DFT results

[r2SCAN meta-GGA] KTlTeO3 (space group P-3, no. 147): Bader partial charge averaged over K sites = 0.86 e, Bader partial charge averaged over Tl sites = 0.74 e, Bader partial charge averaged over Te sites = 2.15 e, Bader partial charge averaged over O sites = -1.25 e